| compound | space group | system | method | remark | result |
|---|---|---|---|---|---|
| SrMgAg2Zn2 | P-3m1 | (11-20) surface, 4.5 Å film | HSE06 | - | WF 3.47 eV |
| Ta6Co7 | R-3m | (10-11) surface, 12.3 Å film | r2SCAN | - | WF 4.26 eV |
| intermetallic Ta<sub>5</sub>Ru | C2/m | (110) surface, 9.2 Å film | SCAN+rVV10 | - | WF 3.85 eV |
| vanadyl molybdate (VMoO<sub>5</sub>) | Cm | Se on the O site (next to 1 Mo), 1 in 20 | rev-vdW-DF2 | doubtful: it includes the strain energy of another functional's geometry | energy of substitution 3.54 eV |